Calculated properties

Within rev-vdW-DF2, SiBr3I adsorbed on Si-terminated HfSi(210) (axes b < c < a) (remark: an adsorbate has partly split; a pose with a barely broken bond is lower; some starts fell apart, so it may be short-lived) is found to have a shortest Br-Hf distance (adsorbate Br, surface Hf) of 2.66 angstrom, a shortest silicon-silicon bond from adsorbate to surface of 2.82 angstrom, a shortest I-Hf distance (adsorbate I, surface Hf) of 2.83 angstrom, a maximum Br–Si bond distance in the adsorbate of 2.81 angstrom and a r(Si–I) within the adsorbate of 3.10 angstrom.